Computed values

| Compound | System | Method | Remark | Reactant adsorption energy before reaction (negative means binding) [eV] | Energy change from the separated reactants to the product [eV] |
|---|---|---|---|---|---|
| Si(100)-(2×1) slab fully H-capped at the dimers, one H per dimer atom | etch step (*Si)2(*SiH)SiH + HBr(g) → (*Si)2SiHBr + *SiH2 (HBr breaking the Si-Si dimer bond), surface area of 1.18 nm² per cell | rev-vdW-DF2//r2SCAN+rVV10 | not checked against measurements | -0.13 | -0.92 |